{"compound": "AlFe2Ta", "space_group": "P4/mmm, No. 123", "method": "PET-OMat-S (machine-learned potential)", "lowest optical phonon at the zone centre (negative if imaginary) [cm⁻¹]": 145.1}
{"compound": "Ag3CuSe2", "space_group": "R32, No. 155", "system": "-1.5% biaxial strain parallel to (11-20), zero out-of-plane strain", "method": "r2SCAN meta-GGA", "mean distance to the nearest neighbour [Å]": 2.496, "shortest distance from Se to its first shell of neighbours [Å]": 2.285, "longest distance from Se to its first shell of neighbours [Å]": 2.285}
{"compound": "BeCd3S3Te", "space_group": "Amm2, No. 38", "method": "r2SCAN meta-GGA", "remark": "doubtful: two programs disagree under PBEsol", "volume [Å³/atom]": 25}
{"compound": "BaCu2Sb2", "space_group": "P4/nmm", "method": "GGA-PBEsol", "formation energy [eV/atom]": -0.5}
{"compound": "87R-carborundum", "system": "biaxial ε∥ = +2.4%, (0001) plane", "lab value": "unstrained SiC (alpha, wurtzite, P63mc): hole mass = 1 m_e (300 K)", "method": "HSE06 hybrid DFT", "remark": "doubtful: the result may have an error that comes from the set-up or the analysis", "hole mass (harmonic mean over directions) [m_e]": 0.561}
{"compound": "CdZrSi2O7", "space_group": "C2", "method": "GGA-PBEsol", "electron effective mass [m_e]": 0.53}
{"compound": "C9H5N", "space_group": "P-1, No. 2", "method": "r²SCAN+D3(BJ)", "lattice constant a [Å]": 3.759, "lattice constant b [Å]": 8.778, "lattice constant c [Å]": 10.18, "density [g/cm³]": 1.300, "mean distance to the nearest neighbour [Å]": 1.147, "shortest distance from H to its first shell of neighbours [Å]": 1.081}
{"compound": "Mo3Pt5", "space_group": "Pbam, No. 55", "method": "r2SCAN meta-GGA", "formation energy [eV/atom]": -0.2}
{"compound": "Ga2GeIn2O8", "space_group": "C2/m, No. 12", "system": "biaxial ε∥ = -1%, (001) plane", "method": "r2SCAN meta-GGA", "lattice constant a [Å]": 12.82, "lattice constant b [Å]": 3.121, "lattice constant c [Å]": 9.796, "density [g/cm³]": 5.884, "mean distance to the nearest neighbour [Å]": 1.877, "shortest distance from Ga to its first shell of neighbours [Å]": 1.839}
{"compound": "CoMo4Rh", "space_group": "F-43m, No. 216", "system": "same cell size and shape as Cr4CoRh", "method": "GGA-PBEsol", "bulk modulus [GPa]": 652}
{"compound": "CSiY3", "space_group": "Pm-3m, No. 221", "method": "PET-OMat-S (machine-learned potential)", "lowest optical phonon at the zone centre (negative if imaginary) [cm⁻¹]": 126.1}
{"compound": "Al2BCCo6", "space_group": "R-3m, No. 166", "method": "PET-OMat-S (machine-learned potential)", "elastic constant C44 [GPa]": 148.2, "Poisson's ratio (Hill average)": 0.266, "longitudinal speed of sound in a polycrystal [km/s]": 7.352, "transverse speed of sound in a polycrystal [km/s]": 4.149, "elastic Debye temperature [K]": 628.2}
{"compound": "Mg2Sc2O5", "space_group": "P63/mmc", "method": "HSE06 hybrid DFT", "remark": "doubtful: it includes the strain energy of another functional's geometry", "formation energy [eV/atom]": -3.2}
{"compound": "Freon 13", "space_group": "Cmc2_1, No. 36", "system": "P = 4.5 GPa", "method": "r²SCAN+D3(BJ)", "volume [Å³/atom]": 12}
{"compound": "ScAl2Ga6", "space_group": "P6/mmm", "method": "rSCAN", "remark": "doubtful: the k-mesh, or the interpolation on it, may be too coarse", "density of states within about 0.2 eV of the Fermi level [states/eV per atom]": 0.360}
{"compound": "MoPt2S8Sn", "space_group": "P2/m, No. 10", "method": "vdW-DF3-opt2", "remark": "doubtful: it includes the strain energy of another functional's geometry", "formation energy [eV/atom]": -0.5}
{"compound": "Hg2SeTe", "space_group": "I2_12_12_1, No. 24", "method": "Stillinger-Weber (force field)", "volume [Å³/atom]": 31}
{"compound": "S7SeSn2Zr2", "space_group": "P3m1, No. 156", "method": "HSE06+D3(BJ)", "theoretical smallest direct gap [eV]": 1.887, "median energy of the optical transitions [eV]": 5.738}
{"compound": "CrPt7", "space_group": "I4/mmm", "system": "+3% uniaxial strain along [001], other dimensions held", "method": "GGA-PBEsol", "remark": "doubtful", "energy relative to the unstrained cell [meV/atom]": 14.69}
{"compound": "C22H12S4", "space_group": "P-1, No. 2", "system": "P = 3 GPa", "method": "HSE06+D3", "remark": "doubtful", "hole mass (harmonic mean over directions) [m_e]": 3.217}
{"compound": "Fe6InSb", "space_group": "P4/mmm, No. 123", "method": "r2SCAN meta-GGA", "density of states within about 0.2 eV of the Fermi level [states/eV per atom]": 0.410, "spin polarisation near the Fermi level [%]": -18.57, "largest spin moment on one atom [μB]": 2.827}
{"compound": "As2SSe2", "space_group": "C2/m, No. 12", "system": "P = 0.5 GPa", "lab value": "As2SSe2 (amorphous) at ambient pressure: refractive index = 2.7 (at 1550 nm)", "method": "MN12-SX", "reflectance at 589 nm [%]": 44.28, "refractive index at 589 nm": 4.737, "extinction coefficient at 589 nm": 1.043, "refractive index at 193 nm": 1.254, "extinction coefficient at 193 nm": 2.224}
{"compound": "Al4AuNi", "space_group": "P3m1, No. 156", "system": "same cell size and shape as NiCuAl4", "method": "GGA-PBEsol", "remark": "doubtful", "density of states within about 0.2 eV of the Fermi level [states/eV per atom]": 0.313}
{"compound": "Ti3Sn", "space_group": "Pm-3m", "system": "+0.8% biaxial strain in the (001) plane", "method": "r²SCAN+SOC", "volume [Å³/atom]": 18}
{"compound": "KIrSe2", "space_group": "P-3m1", "system": "on the lattice of KIrS2", "method": "GAM", "elastic constant C33 [GPa]": 137.0, "elastic constant C44 [GPa]": 48.15, "Poisson's ratio (Hill average)": 0.323, "longitudinal speed of sound in a polycrystal [km/s]": 4.534, "transverse speed of sound in a polycrystal [km/s]": 2.319, "elastic Debye temperature [K]": 281.8}
{"compound": "Ti2NbMn3", "space_group": "P4/mmm", "system": "-2.25% uniaxial strain along [001]", "method": "SCAN", "energy relative to the unstrained cell [meV/atom]": 7.836, "uniaxial stress, positive in tension [GPa]": -8.297}
{"compound": "CuLa2NiSi4", "space_group": "Amm2, No. 38", "system": "biaxial ε∥ = -1.2%, (001) plane", "method": "r2SCAN meta-GGA", "density of states within about 0.2 eV of the Fermi level [states/eV per atom]": 0.267, "energy relative to the unstrained cell [meV/atom]": 3.020, "mean in-plane stress, positive in tension [GPa]": -2.203}
{"compound": "CdMgSe2", "space_group": "P3m1, No. 156", "method": "PBE0@PBE", "theoretical smallest direct gap [eV]": 2.938}
{"compound": "Al3Ga2N4P2Sc", "space_group": "Cm, No. 8", "system": "biaxial ε∥ = -1%, (001) plane", "method": "MACE-MPA-0 (machine-learned potential)", "energy relative to the unstrained cell [meV/atom]": 1.578, "mean in-plane stress, positive in tension [GPa]": -1.737}
{"compound": "Ga4Mn3", "space_group": "Immm, No. 71", "method": "GGA-PBEsol", "volume [Å³/atom]": 14}
{"compound": "cesium sodium scandium chloride", "space_group": "P4/mmm, No. 123", "system": "ordered, space group P4/mmm, 33% unlike pairs", "method": "HSE06 hybrid DFT", "volume [Å³/atom]": 31}
{"compound": "CHfTa2", "space_group": "Cmmm, No. 65", "system": "[100] axis strained uniaxially by +1%", "method": "PET-MAD-S 1.6 (machine-learned potential)", "energy relative to the unstrained cell [meV/atom]": 1.206, "uniaxial stress, positive in tension [GPa]": 2.478}